low-cristobalite SiO2 (101) facet terminated by single silanols at 4.9/nm², C atom (in a molecule with no bond to the surface; bonded to 3 H and C) of intact adsorbed acetic acid, surface coverage 0.61 nm⁻² by HSE06 ΔSCF on r2SCAN+rVV10 geometries (remark: not checked against measurements) -> C 1s CLS vs. the C site with 3 H and one C as bonded neighbors in gas-phase AcOH -0.11 eV
bare Ru(0001) surface, reaction AlEt3 → AlEt2* + Et* (AlEt3 = triethylaluminium) at a full inhibitor layer of (dimethylamino)trimethylsilane (bound by SiMe3(NMe2) → SiC5H14N* + ½ H2; 1.9 per nm²), less one molecule per cell,, 1.57 nm² surface unit cell by r2SCAN+rVV10 -> r‡(Al–C) for the reacting atoms 3.43 Å, r‡(Al–Ru) for the reacting atoms 3.06 Å, r‡(C–Ru) for the reacting atoms 2.15 Å
gas-phase reaction SnCl2(OH)2 → SnCl2(OH) + OH by a collision-limit estimate on CCSD(T)//PBE0-D3(BJ) (remark: not checked against measurements) -> log10(k∞,max/s⁻¹) at 200 °C -22.1, log10(k∞,max/s⁻¹) at 300 °C -15.1, log10(k∞,max/s⁻¹) at 400 °C -10.2
free-standing (101) slab of polar orthorhombic (Pca21) HfO2 with 8 cation layers, polar c axis, 1×2 supercell, 3 OH⁻ adsorbed on the positive surface and as many H⁺ on the negative surface per 73 Å² cell by r2SCAN on r2SCAN+rVV10 geometries (remark: not checked against measurements) -> relative energy of the parent bulk polymorph, referenced to bulk monoclinic P21/c 61.7 meV per cation
monoclinic Ga2O3, N interstitial, net spin moment: 1 μB for charge +4, 0 μB for charge +3 by DD-r2SCAN (remark: the same atoms are lower as another defect; such values missed their lab check) -> Eem for electron capture at q = +4 (vertical, if radiative) 2.21 eV
gas-phase dissociation BCl(AsH3)⁻ (rearranged) → B(AsH3)⁻ (as loosely held pieces) + Cl by ωB97M-V//ωB97X-D3(BJ) (remark: not checked against measurements) -> dissociation energy (T = 0 K) 7.36 eV
gaseous Bi(NH2)⁺, doublet, cation of: amidobismuth by ωB97X-D3(BJ) -> Bi–N distance 2.008 Å
RuCp2 adsorbed on GaN(0001), with NH2 on three in four of the top Ga atoms and NH3 on the rest, coverage 0.95 per nm², intact by ωB97M-V//r2SCAN+rVV10 (remark: not checked against measurements; the slab has an unscreened polarization field) -> E_ads (negative for stable adsorption) -0.59 eV
gaseous Hf(NH2)(NMe2)3, name: amidotris(dimethylamido)hafnium by PBE0-D3(BJ)//ωB97X-D3(BJ) (remark: not checked against measurements) -> vertical ionization potential 7.30 eV, adiabatic ionisation energy 6.77 eV
wurtzite AlN with La on 25% of the cation sites, stress-free, one quasi-random Al36La12N48 cell, lowest unconstrained path found for polarization reversal in 48 formula units by DFT-PBEsol (remark: not checked against measurements) -> switching barrier Eb 47.3 meV per formula unit
extrinsic stacking fault on (1 1 1) with displacement vector 1/6[1 1 -2] on each of two planes in fcc Cu by PBEsol + Landauer transport (remark: the same calculation in r2SCAN missed its lab check) -> Sharvin-corrected specific resistance 0.0359 fΩ m², average probability of electron reflection 3.85 %, Landauer conductance divided by cross-sectional area 1.073 ×10¹⁵ S/m²
GaP, Ga vacancy, lowest-energy configuration for each charge state by hybrid DFT (HSE06) (remark: it may have changed its form; not checked against measurements) -> ε(-2/-3) − E_VBM at -2% (001) biaxial strain, lowest-energy orientation 1.081 eV
reaction Hf(MeCp)(NH2)* → Hf(MeCp)(NH)* + H* on Hf/N-terminated HfN(100) by optB88-vdW//rev-vdW-DF2 (remark: this method puts whole depositions too far uphill; the program warned about an electronic state) -> reaction energy with each species adsorbed separately -0.38 eV
surface reaction MoO2(NH3)Cl2(ads) → MoO2(NH3)Cl(ads) + Cl(ads) on the Mo/N-terminated (001) plane of β-Mo2N by optB88-vdW//rev-vdW-DF2 (remark: this method puts whole depositions too far uphill) -> reaction energy with each species adsorbed separately 0.22 eV
B-Nb2O5, Nb-site Ti, using elemental reference phases for the atomic chemical potentials by r2SCAN with HSE06 band edges (remark: not checked against measurements) -> E_form (EF at midgap) 0.48 eV, q minimizing the formation energy E_f(q) at EF = Eg/2 above the VBM -1 e
decomposition of adsorbed SiH2Br2 to adsorbed SiH2Br and adsorbed Br on the silicon-terminated (10-11) face of hexagonal MoSi2 by rev-vdW-DF2 (remark: the saddle is mainly another motion than the bond's breaking; further bonds break past the saddle) -> Br-Si separation at the saddle point for the dissociating bond 2.24 Å, magnitude of the imaginary frequency at the transition state in the rigid-slab approximation 20 cm^-1, q_ads(TS), net Bader charge -0.05 e, ΔE_ZPE‡ for the forward reaction -0.02 eV
two-atom system of uncharged Sr and Ta in free space, lowest electronic state found, classical scattering, repulsive part of the potential, Ta projectile on a stationary Sr target, lab-frame energy by scalar-relativistic r2SCAN (remark: not checked against measurements) -> cross-section for nuclear stopping at an energy of 307 eV 682 eV Å², cross-section for nuclear stopping at an energy of 920 eV 1310 eV Å², cross-section for nuclear stopping at an energy of 3065 eV 2470 eV Å², cross-section for nuclear stopping at an energy of 9195 eV 4100 eV Å²
reaction Pt(MeCp)(CH3)3(g) + 1/2 Si2H6(g) → PtSi(s) + cyclo[C(CH2)CHCHCHCH](g) + 3/2 C2H4(g) + 7/2 H2(g) by CCSD(T) with measured sublimation enthalpies and rev-vdW-DF2's formation energy of the solid -> ΔH_rxn(298 K) -0.57 eV
(0001) surface of β-Si3N4 bearing 6.0 NH2 and 6.0 NH per square nanometer, band of the symmetric N-H stretch of NH2 bonded to Hf (one mode per cell) at the reacting site after the step N-HfCl3* + NH3 → N-HfCl2(NH2)* + HCl (earlier: HfCl4 binds at N-H and loses Cl as HCl), 1.5 nm² supercell by r2SCAN+rVV10 (remark: not checked against measurements; the product may have lower forms) -> absolute IR intensity A per cell (E-field perpendicular to the surface) 0.0 km/mol
fluorinated silicate glass (SiOF) containing 7 at.% F (Si36F8O68 cell), reaction Si-F + HF → Si-F + HF of one molecule with one Si-F bond, search over bonds of this kind, lowest result by PBE0-D3(BJ) on r2SCAN+rVV10 geometries (remark: barely checked against measurements; the glass is a bond-switching model; probably about 0.2 eV too low, to judge by coupled cluster on molecules) -> TS energy (relative to the isolated molecule and bare glass) 1.17 eV
two-atom system of uncharged Cl and Tl in free space, Φ = V/VC, with VC the bare-nucleus Coulomb repulsion, lowest electronic state found by scalar-relativistic r2SCAN (remark: not checked against measurements; lacks spin-orbit coupling, which matters here) -> screening function φ(1 Å) 0.00793, screening function φ(1.1 Å) 0.00569, screening function φ(1.2 Å) 0.00409, screening function φ(1.3 Å) 0.00291, screening function φ(1.4 Å) 0.00202, screening function φ(1.5 Å) 0.00134
appearance of Cl⁺ from gaseous CHClI2 under electron impact (co-products: CHI2 + 2 e⁻) by PBE0-D3(BJ)//ωB97X-D3(BJ) -> thermochemical threshold at 0 K 16.03 eV
amorphous InGaZnO4 of low density (5.53 g/cm³), Ga atom (bonded to 4 O; 2.54 Å from the defect) at interstitial H (charge -1; as H on metal; nearest metals Ga at 1.5 Å, Ga at 2.5 Å, Ga at 2.6 Å, Zn at 3.2 Å and Ga at 3.4 Å) by HSE06 on r2SCAN geometries (remark: such values missed their lab check; a learned potential made the glass; usually not the lowest form at this charge; includes a lasting rearrangement of the glass; the sign means little, as η is near 1) -> ⁷¹Ga NMR quadrupolar coupling parameter C_Q -20.4 MHz
Mg-doped wurtzite Al0.67Sc0.33N with 18.8% cation substitution and compensating N vacancies on 6.25% of N sites, fully relaxed, single Al23Sc16Mg9N45 SQS by r2SCAN+rVV10 (remark: not checked against measurements) -> lattice parameter a 3.364 Å, unit-cell dimension along the c axis 4.949 Å
two-atom system of uncharged Ni and Hg in free space, lowest potential curve found, separated-atom asymptote set to zero by scalar-relativistic LDA (remark: not checked against measurements) -> interaction energy at a separation of 2.4 Å -0.926 eV
anion dissociation (MnBr(CO)5⁻ → Mn(CO)5 + Br⁻, gas phase) by ωB97M-V//ωB97X-D3(BJ) (remark: not checked against measurements) -> dissociation energy (T = 0 K) 0.94 eV
gas-phase dissociative electron attachment e⁻ + InF3(NHMe2) → InF2(NHMe2)⁻ + F by B2GP-PLYP-D3(BJ)//ωB97X-D3(BJ) (remark: not checked against measurements) -> thermochemical threshold at 0 K 2.39 eV
gaseous SiOF2, name: difluorooxosilicon by binary-encounter-Bethe (BEB) theory on Hartree-Fock orbitals with an ωB97M-V threshold -> total electron ionization (EI) cross-section maximum 5.63 Å²
two-atom system of uncharged In and Tl in free space, lowest potential curve found, separated-atom asymptote set to zero by scalar-relativistic ωB97M-V (remark: not checked against measurements; lacks spin-orbit coupling, which matters here) -> interaction energy at a separation of 2 Å 4.165 eV, interaction energy at a separation of 2.2 Å 1.155 eV, interaction energy at a separation of 2.4 Å -0.152 eV, interaction energy at a separation of 2.6 Å -0.656 eV
SiO2 on a 4H-SiC(11-20) substrate, C atom (bonded to 4 Si at 1.75 to 1.93 Å; 1.7 Å from the defect's centre; 2.3 Å into the 4H-SiC from the interface) at a Si dangling bond (backed by three C) (charge +1; 1.1 Å into the 4H-SiC from the interface) in a stack by hybrid DFT (HSE06) (remark: one small model of the interface) -> IAO partial charge on C in the ground state -1.08 e
I atom elimination from SiHF2I upon gas-phase electron capture to leave the SiHF2⁻ anion by PBE0-D3(BJ)//ωB97X-D3(BJ) (remark: not checked against measurements) -> thermochemical threshold at 0 K 1.70 eV
AuCu3-type LaTl3, r2SCAN-relaxed structure by r2SCAN + Boltzmann transport with a constant mean free path (remark: this method missed its lab check; the mean Hall coefficient's sign depends on the scattering that is assumed; the bands' parts of the mean Hall coefficient nearly cancel, so unequal scattering could change even its sign) -> low-field ordinary Hall constant at 295 K (positive if hole-like) 1.11 ×10⁻¹⁰ m³/C